First-principles data

Within r²SCAN+rVV10, Ag2SiTe3 (No. 14) is found to have a linear pressure coefficient of E_g of -80.8 meV/GPa, a calculated band-gap deformation potential dE_g/d ln V of 2.82 eV, a calculated slope of the minimum direct gap vs. ln(V/V_0) of 0.31 eV and a K of 34.9 GPa. Within r²SCAN+rVV10, C10H14N2O8P2Zn2 (P21/c) is found to have a linear pressure coefficient of E_g of -26.3 meV/GPa, a calculated band-gap deformation potential dE_g/d ln V of 0.55 eV, a calculated slope of the minimum direct gap vs. ln(V/V_0) of 0.54 eV and a K of 20.9 GPa.